At the r²SCAN on HSE06 geometries level, a S_N-Si_Al pair in wurtzite AlN (P6_3mc, no. 186) (Q = +1, S = 1/2, point group ~Cs) shows a net unpaired spin on all aluminum atoms combined of 0.25 electrons, a net unpaired spin on all nitrogen atoms combined of 0.36 electrons, a net unpaired spin on all sulfur atoms combined of 0.01 electrons and a net unpaired spin on all silicon atoms combined of 0.38 electrons.